DFT results

Calculations on a single Pt adatom on Ti(0001) under 3% of biaxial tension with DFT (PBEsol) yield a nearest-neighbour distance to Ti at the preferred adsorption site of 2.45 Å, a h_ad at the global-minimum site (zero at the clean surface's outermost atom) of 1.71 Å and an unsigned Hirshfeld spin moment of the adatom in its ground-state adsorption site of 0.00 μB.